DFT results

Within DFT (PBEsol), Be2CuAlTe4 in I-42m, no. 121 (pressurized to 3 GPa) is found to have a calculated band gap of 1.38 eV.
BAl2P2As in P3m1, no. 156 was studied in ωB97X, where its calculated band gap equals 5.97 eV.